Computed values

Q: What does r2SCAN give for AgCu4Al2 (I4/mmm)?
A: The formation energy is -0.15 eV per atom.

Task: estimate the HSE06 result for a N_i^{0} center in La2Ir4ZnGe3 (P-4m2) (supercell of 30 atoms).
Answer: density of states within about 0.4 eV of the Fermi level 0.386 states/eV per atom